initially bare tetragonal SrTiO3(001), SrO-ended, after adsorbing 9.9 HBr per nm², 1.21 nm² cell
functional: rev-vdW-DF2//r²SCAN+rVV10
remark: a lower structure may exist; a rebuilt layer, which a real surface needn't reach
shift of the vacuum level from the unmodified surface (against the potential deep in the slab): 4.21 eV

Cl-covered GaN(10-10) at a coverage of 2.0 Cl atoms/nm², starting from the clean surface, 0.99 nm² surface cell
functional: rev-vdW-DF2//r²SCAN+rVV10
shift of the vacuum level from the unmodified surface (against the potential deep in the slab): 0.95 eV

initially bare α-quartz SiO2(0001), closed by siloxane bridges, after replacing 0.7 O per nm² by S, 1.44 nm² surface cell
functional: HSE06//r²SCAN+rVV10
shift of the vacuum level from the unmodified surface (against the potential deep in the slab): -0.03 eV

initially clean m-ZrO2(001) with 8.4 HF/nm² adsorbed (rearranged structure), 1.07 nm² surface cell
functional: HSE06//r²SCAN+rVV10
remark: a rebuilt layer, which a real surface needn't reach
shift of the vacuum level from the unmodified surface (against the potential deep in the slab): -0.28 eV